{"formula": "PdAu₂", "sg": "I4/mmm", "case": "(001) surface, slab thickness = 17.8 Å", "xc": "LDA", "work function Φ [eV]": 5.62}
{"formula": "CrCoS2Br2", "case": "sheet", "xc": "r2SCAN", "computed band-gap energy [eV]": 0.55}
{"formula": "RbNa₃H₄", "sg": "Pm3̄m", "xc": "PBE", "atomic volume [A^3/atom]": 18.3}
{"formula": "InSb (indium monoantimonide)", "sg": "Imm2", "case": "(100) surface, slab thickness = 11.2 Å", "xc": "PBE", "work function Φ [eV]": 4.15, "lab value": "InSb (zinc blende, F-43m): work function 4.77 eV"}
{"formula": "fcc elemental rhodium", "case": "(001) surface, slab thickness = 11.5 Å", "xc": "PBE", "E_surf [J m⁻²]": 2.36}
{"formula": "Al₂NP", "sg": "P3m1", "case": "(112̄0) surface, slab thickness = 6.9 Å", "xc": "LDA", "valence band maximum below the vacuum level [eV]": 5.40}
{"formula": "VNbO4", "sg": "P-421m", "xc": "PBEsol", "average DOS within approximately ±0.4 eV of the Fermi level [states/eV per atom]": 0.380, "spin polarisation of the electronic states near the Fermi level [%]": 74.80, "max. atomic spin moment ms [Bohr magnetons]": 1.613}
{"formula": "ReMoP₂As₂", "sg": "P1", "xc": "PBEsol", "computed band-gap energy [eV]": 0.00}
{"formula": "SnGe₂SSe₂", "sg": "P3m1", "case": "substitutional bismuth impurity at the sulfur site (BiS), 1/4 substitution", "xc": "r2SCAN", "remark": "doubtful: the k-points may have missed a band edge, or a crossing of bands", "computed largest Eg near the Fermi energy [eV]": 0.352}
{"formula": "PtSSe", "sg": "P3̄m1", "xc": "PBE+D3(BJ)", "unit-cell parameter a [angstrom]": 3.673, "cell length c [angstrom]": 9.506}
{"formula": "WMoSi₄", "sg": "P2", "case": "substitutional rhenium impurity at the tungsten site (ReW) (site 2 of 2), 1/6 substitution", "xc": "PBEsol", "substitution energy [eV]": 0.64}
{"formula": "CrO₂ (chromium(IV) oxide)", "case": "(100) thin film, approx. thickness 9 Å, Se instead of the outermost O", "xc": "PBE", "computed band-gap energy [eV]": 0.00}
{"formula": "MgCdZnO3", "sg": "P3m1", "case": "neutral O vacancy (next to 1 Cd and 3 Mg), 24-atom cell", "xc": "PBE", "average outward relaxation of the first-neighbor shell around the defect [angstrom]": -0.029, "maximum host-atom displacement [angstrom]": 0.354}
{"formula": "β-trisilicon tetranitride", "sg": "P6₃/m", "case": "neutral lithium in an interstitial position (Liᵢ), 42 atoms per supercell", "xc": "PBEsol", "computed largest Eg near the Fermi energy [eV]": 4.121, "computed energy of the lowest unoccupied state relative to the highest occupied state [eV]": 0.000, "lab value": "undoped Si3N4 (amorphous): band gap 5.0 eV (stoichiometric)"}
{"formula": "InAs (indium monoarsenide)", "sg": "Pa3̄", "case": "(001) surface, slab thickness = 3.8 Å", "xc": "r2SCAN", "⟨dNN⟩ [angstrom]": 2.594, "height difference between the highest and lowest nuclei in the film [angstrom]": 2.458, "shortest interatomic distance [angstrom]": 2.594}
{"formula": "EuAg2Au3", "sg": "P6/mmm", "xc": "MACE-MPA-0 (machine-learned potential)", "Debye temperature ΘD from the average sound velocity [K]": 179.4}